DFT results

formula & space group & system & theory & remark & result \\
\hline
4H-SiC & P63mc & P on C's site next to vanadium (V, which isn't a vacancy) on Si's site, in its lowest form at each charge & HSE06 & not checked against measurements & (+1/0) charge transition level above the VBM at -1.5% hydrostatic volume change 1.586 eV; (+1/0) charge transition level above the VBM at +1.5% hydrostatic volume change 1.503 eV; ε(+1/0) − E_VBM at -2% biaxial (001) strain 1.519 eV; ε(+1/0) − E_VBM at +2% biaxial (001) strain 1.382 eV; thermodynamic transition level (+1/0) relative to the valence band maximum, uniaxial stress along [100] giving -1% strain, energetically preferred orientation 1.490 eV; thermodynamic transition level (+1/0) relative to the valence band maximum, uniaxial stress along [100] giving +1% strain, energetically preferred orientation 1.495 eV \\
wurtzite gallium mononitride & - & F-Ca pair (F_{i}–Ca_{Ga}), ground-state structure at each charge state q & HSE06 & not checked against measurements & (-1/-2) charge transition level above the VBM at -1.5% hydrostatic volume change 1.362 eV; (-1/-2) charge transition level above the VBM at +1.5% hydrostatic volume change 1.315 eV; ε(-1/-2) − E_VBM at -2% biaxial (001) strain 1.331 eV; ε(-1/-2) − E_VBM at +2% biaxial (001) strain 1.204 eV; thermodynamic transition level (-1/-2) relative to the valence band maximum, uniaxial stress along [100] giving -1% strain, energetically preferred orientation 1.296 eV; thermodynamic transition level (-1/-2) relative to the valence band maximum, uniaxial stress along [100] giving +1% strain, energetically preferred orientation 1.310 eV \\
cubic yttrium(III) oxide & Ia-3, cubic & vanadium dopant on an Y site, ground-state structure at each charge state q & HSE06 & the supercell may bias an open shell's anisotropy; a doubtful electronic state; not checked against measurements & (0/-1) charge transition level above the VBM at -1.5% hydrostatic volume change 4.223 eV; (0/-1) charge transition level above the VBM at +1.5% hydrostatic volume change 4.016 eV; (0/-1) transition level above the valence band maximum under -2% biaxial (001) in-plane strain, for the lowest-energy orientation 4.233 eV; (0/-1) transition level above the valence band maximum under +2% biaxial (001) in-plane strain, for the lowest-energy orientation 3.940 eV; thermodynamic transition level (0/-1) relative to the valence band maximum, uniaxial stress along [110] giving -1% strain, energetically preferred orientation 4.151 eV; thermodynamic transition level (0/-1) relative to the valence band maximum, uniaxial stress along [110] giving +1% strain, energetically preferred orientation 4.085 eV \\
monoclinic hafnium dioxide & P21/c, monoclinic & W-Lu pair (WHf–LuHf), ground-state structure at each charge state q & HSE06 & the supercell may bias an open shell's anisotropy; not checked against measurements & (0/-1) charge transition level above the VBM at -1.5% hydrostatic volume change 3.768 eV; (0/-1) charge transition level above the VBM at +1.5% hydrostatic volume change 3.677 eV; ε(0/-1) − E_VBM at -2% biaxial (001) strain 3.910 eV; ε(0/-1) − E_VBM at +2% biaxial (001) strain 3.578 eV; (0/-1) charge transition level above the VBM at -1% strain under uniaxial stress along [100] 3.770 eV; (0/-1) charge transition level above the VBM at +1% strain under uniaxial stress along [100] 3.657 eV \\
wurtzite aluminium nitride & P63mc, hexagonal & N-Ga pair (N_{i}–Ga_{Al}), ground-state structure at each charge state q & HSE06 & not checked against measurements & (+2/+1) charge transition level above the VBM at -1.5% hydrostatic volume change 0.646 eV; (+2/+1) charge transition level above the VBM at +1.5% hydrostatic volume change 0.682 eV; ε(+2/+1) − E_VBM at -2% biaxial (001) strain 0.899 eV; ε(+2/+1) − E_VBM at +2% biaxial (001) strain 0.464 eV; thermodynamic transition level (+2/+1) relative to the valence band maximum, uniaxial stress along [100] giving -1% strain, energetically preferred orientation 0.675 eV; thermodynamic transition level (+2/+1) relative to the valence band maximum, uniaxial stress along [100] giving +1% strain, energetically preferred orientation 0.610 eV \\
rocksalt magnesium monoxide & - & Ti-Li pair (TiMg–LiMg), ground-state structure at each charge state q & HSE06 & the supercell may bias an open shell's anisotropy; not checked against measurements & (0/-1) charge transition level above the VBM at -1.5% hydrostatic volume change 5.454 eV; (0/-1) charge transition level above the VBM at +1.5% hydrostatic volume change 5.353 eV; (0/-1) transition level above the valence band maximum under -2% biaxial (001) in-plane strain, for the lowest-energy orientation 5.434 eV; (0/-1) transition level above the valence band maximum under +2% biaxial (001) in-plane strain, for the lowest-energy orientation 5.311 eV; thermodynamic transition level (0/-1) relative to the valence band maximum, uniaxial stress along [110] giving -1% strain, energetically preferred orientation 5.387 eV; thermodynamic transition level (0/-1) relative to the valence band maximum, uniaxial stress along [110] giving +1% strain, energetically preferred orientation 5.340 eV \\
elemental silicon-I & - & S-Al pair (SSi–AlSi), ground-state structure at each charge state q & HSE06 & - & (+1/0) charge transition level above the VBM at -1.5% hydrostatic volume change 0.897 eV; (+1/0) charge transition level above the VBM at +1.5% hydrostatic volume change 0.885 eV; (+1/0) transition level above the valence band maximum under -2% biaxial (001) in-plane strain, for the lowest-energy orientation 0.753 eV; (+1/0) transition level above the valence band maximum under +2% biaxial (001) in-plane strain, for the lowest-energy orientation 0.665 eV; thermodynamic transition level (+1/0) relative to the valence band maximum, uniaxial stress along [110] giving -1% strain, energetically preferred orientation 0.802 eV; thermodynamic transition level (+1/0) relative to the valence band maximum, uniaxial stress along [110] giving +1% strain, energetically preferred orientation 0.810 eV \\
sinoite (disilicon dinitride oxide) & - & C-C pair (CN–CN), ground-state structure at each charge state q & HSE06 & the supercell may bias an open shell's anisotropy; not checked against measurements & (+2/0) charge transition level above the VBM at -1.5% hydrostatic volume change 0.631 eV; (+2/0) charge transition level above the VBM at +1.5% hydrostatic volume change 0.561 eV; ε(+2/0) − E_VBM at -2% biaxial (001) strain 0.831 eV; ε(+2/0) − E_VBM at +2% biaxial (001) strain 0.435 eV; (+2/0) charge transition level above the VBM at -1% strain under uniaxial stress along [100] 0.583 eV; (+2/0) charge transition level above the VBM at +1% strain under uniaxial stress along [100] 0.598 eV \\
monoclinic ZrO2 & P21/c & F on O's site next to Sc on Zr's site, in its lowest form at each charge & HSE06 & the supercell may bias an open shell's anisotropy; not checked against measurements & (+1/0) charge transition level above the VBM at -1.5% hydrostatic volume change 0.320 eV; (+1/0) charge transition level above the VBM at +1.5% hydrostatic volume change 0.345 eV; ε(+1/0) − E_VBM at -2% biaxial (001) strain 0.362 eV; ε(+1/0) − E_VBM at +2% biaxial (001) strain 0.357 eV; (+1/0) charge transition level above the VBM at -1% strain under uniaxial stress along [100] 0.338 eV; (+1/0) charge transition level above the VBM at +1% strain under uniaxial stress along [100] 0.319 eV \\
diamond-cubic germanium & Fd-3m, cubic & Sn-S pair (SnGe–SGe), ground-state structure at each charge state q & HSE06 & - & (+2/+1) charge transition level above the VBM at -1.5% hydrostatic volume change 0.277 eV; (+2/+1) charge transition level above the VBM at +1.5% hydrostatic volume change 0.259 eV; (+2/+1) transition level above the valence band maximum under -2% biaxial (001) in-plane strain, for the lowest-energy orientation 0.162 eV; (+2/+1) transition level above the valence band maximum under +2% biaxial (001) in-plane strain, for the lowest-energy orientation 0.062 eV; thermodynamic transition level (+2/+1) relative to the valence band maximum, uniaxial stress along [110] giving -1% strain, energetically preferred orientation 0.191 eV; thermodynamic transition level (+2/+1) relative to the valence band maximum, uniaxial stress along [110] giving +1% strain, energetically preferred orientation 0.204 eV \\
zinc-blende GaAs & F-43m & As on Ga's site next to B on Ga's site, in its lowest form at each charge & HSE06 & - & (+2/+1) charge transition level above the VBM at -1.5% hydrostatic volume change 0.379 eV; (+2/+1) charge transition level above the VBM at +1.5% hydrostatic volume change 0.367 eV; (+2/+1) transition level above the valence band maximum under -2% biaxial (001) in-plane strain, for the lowest-energy orientation 0.282 eV; (+2/+1) transition level above the valence band maximum under +2% biaxial (001) in-plane strain, for the lowest-energy orientation 0.185 eV; thermodynamic transition level (+2/+1) relative to the valence band maximum, uniaxial stress along [110] giving -1% strain, energetically preferred orientation 0.296 eV; thermodynamic transition level (+2/+1) relative to the valence band maximum, uniaxial stress along [110] giving +1% strain, energetically preferred orientation 0.293 eV \\